* alpha-quartz SiO2 in P3221, Al on Si's site next to N on O's site, charge 0, C1 symmetry, local vibrational mode: the only one, mainly a stretch of Si-N, in a phonon gap: RPBE at r2SCAN's lattice (remark: its lab check passed, but had no case like this; may lie within the host's longitudinal optical band) ν$_{harm}$ 884 cm^-1
* low-density amorphous structure of InGaZnO$_{4}$ at 4.75 grams per cubic centimetre, O atom (bonded to 1 In, 1 Ga and 2 Zn; 2.91 Å from the defect) at an O vacancy holding two H (charge 0; as two H on metals; the missing O was bonded to 2 In and 1 Zn; nearest metals In at 2.1 Å, In at 2.5 Å, Zn at 2.5 Å, Zn at 2.6 Å and Zn at 3.7 Å): r2SCAN (remark: not checked against measurements; a learned potential made the glass; with the core hole its sign may differ) initial-state ΔBE(O 1s) vs. the O mean in the defect-free film 0.47 eV, defect-induced initial-state shift in the O 1s binding energy of the same atom 0.06 eV
* Ru(0001), with a full layer of H in fcc hollows, N atom (in C10H31N5Ta, which has no bond to the surface; bonded to 2 C and Ta; N-C 1.44 to 1.45 Å, N-Ta 2.02 Å) of reacted Ta(NMe2)5 (turned into C10H31N5Ta (with H from the slab, with no bond to the surface)), coverage 0.99 per nm²: r2SCAN ΔSCF on r2SCAN+rVV10 geometries (remark: not checked against measurements; other products may be lower) initial-state part of the N 1s shift (relative to N bonded to 2 C and Ta in gaseous Ta(NMe2)5, the mean over its unlike such atoms, after adding the adsorbate-free surface's work function) 2.82 eV
* m-HfO$_{2}$ (001) slab in vacuum (P21/c, 8 cation layers), zero adsorbate coverage: one-shot HSE06 on r2SCAN+rVV10 orbitals and geometries (remark: not checked against measurements; the k-mesh can miss a band edge) ionisation energy I (mean of top and bottom faces) 8.16 eV, electron affinity χ (two-surface average) 2.77 eV, theoretical bandgap energy (counting any surface states) 5.4 eV